DFT results

| Compound | Symmetry | Case | Functional | Result |
|---|---|---|---|---|
| magnesium copper oxide MgCu2O3 | Pmmn | (100)-oriented surface, d_slab = 4.0 Å | PBEsol | nearest-neighbor distance averaged over all atoms 1.859 Å; film thickness measured between the outermost atomic centers 2.171 Å; closest atom–atom distance 1.821 Å |
| indium monosulfide | P63/mmc | two-dimensional (2D) nanosheet, layer number N = 1 | PBE+D3(BJ) | nearest-neighbor distance averaged over all atoms 2.535 Å; out-of-plane distance between the outermost atoms 5.193 Å; a-axis lattice constant 3.871 Å |
| cubic strontium chloride(111) surface | - | d_slab = 4.0 Å | PBEsol | nearest-neighbor distance averaged over all atoms 3.020 Å; film thickness measured between the outermost atomic centers 2.175 Å; closest atom–atom distance 3.020 Å |
| calcium magnesium sulfide CaMgS2 | R-3m | (11-20)-oriented surface, d_slab = 5.7 Å | PBEsol | nearest-neighbor distance averaged over all atoms 2.580 Å; film thickness measured between the outermost atomic centers 3.937 Å; closest atom–atom distance 2.516 Å |
| titanium chromium iodide TiCrI6 | R3 | two-dimensional (2D) nanosheet, 2 monolayers | PBE+D3(BJ) | nearest-neighbor distance averaged over all atoms 2.741 Å; out-of-plane distance between the outermost atoms 9.719 Å; average interlayer spacing 6.540 Å |
| mercury zinc sulfide HgZnS2 | P3m1 | (11-20)-oriented surface, d_slab = 6.0 Å | PBE | nearest-neighbor distance averaged over all atoms 2.352 Å; film thickness measured between the outermost atomic centers 4.491 Å; closest atom–atom distance 2.272 Å |
| B2 NiAl | Pm-3m | (110) surface, 4.1 Å film | PBE | nearest-neighbor distance averaged over all atoms 2.484 Å; film thickness measured between the outermost atomic centers 2.149 Å; closest atom–atom distance 2.484 Å |
| SnGeSe4 | - | two-dimensional (2D) nanosheet | PBEsol | nearest-neighbor distance averaged over all atoms 2.593 Å; out-of-plane distance between the outermost atoms 3.127 Å; mean nearest-neighbour (NN) distance of selenium for a coordination number of 3 2.634 Å |
| Ga3Al2P4As(100) surface | Imm2 | d_slab = 3.9 Å | PBE | nearest-neighbor distance averaged over all atoms 2.319 Å; film thickness measured between the outermost atomic centers 2.814 Å; closest atom–atom distance 2.301 Å |
| Al2SeS | P-3m1 | two-dimensional (2D) nanosheet, layer number N = 1 | PBE+D3(BJ) | nearest-neighbor distance averaged over all atoms 2.385 Å; out-of-plane distance between the outermost atoms 4.819 Å; a-axis lattice constant 3.640 Å |
| ferroelectric LN(11-20) surface | - | d_slab = 5.1 Å | r2SCAN | nearest-neighbor distance averaged over all atoms 1.851 Å; film thickness measured between the outermost atomic centers 4.754 Å; closest atom–atom distance 1.781 Å |
| Ti3CN2 | P-3m1 | (10-10) surface, 5.2 Å film | PBE | nearest-neighbor distance averaged over all atoms 1.936 Å; film thickness measured between the outermost atomic centers 4.016 Å; closest atom–atom distance 1.903 Å |
| fcc copper(001) surface | - | d_slab = 8.9 Å | r2SCAN | nearest-neighbor distance averaged over all atoms 2.493 Å; film thickness measured between the outermost atomic centers 7.033 Å; closest atom–atom distance 2.484 Å |
| lanthanum silver zinc arsenide LaAgZnAs2 | P3m1 | (11-20)-oriented surface, d_slab = 6.4 Å | PBEsol | nearest-neighbor distance averaged over all atoms 2.589 Å; film thickness measured between the outermost atomic centers 4.718 Å; closest atom–atom distance 2.459 Å |
| γ-P3N5 | Imm2 | (100) surface, 3.9 Å film | r2SCAN | nearest-neighbor distance averaged over all atoms 1.556 Å; film thickness measured between the outermost atomic centers 2.846 Å; closest atom–atom distance 1.135 Å |
| intermetallic ZrLi(100) surface | P4/nmm | d_slab = 4.5 Å | PBEsol | nearest-neighbor distance averaged over all atoms 2.952 Å; film thickness measured between the outermost atomic centers 3.058 Å; closest atom–atom distance 2.879 Å |